When EtI adsorbed on amorphous Al2O3 with 7.2 OH per nm² (not dissociated, surface concentration 0.90E14 cm-2) is calculated with r²SCAN+rVV10 (remark: one small patch, and a learned potential made the glass; the surface is metastable, as it has a lower form), the shortest bond length between an I atom of the adsorbate and an Al atom of the surface is 3.19 Å, the largest change in iodine-carbon bond length on adsorption is 0.017 Å, the maximum change in C–C bond length upon adsorption is -0.002 Å and the largest change in carbon-hydrogen bond length on adsorption is 0.002 Å.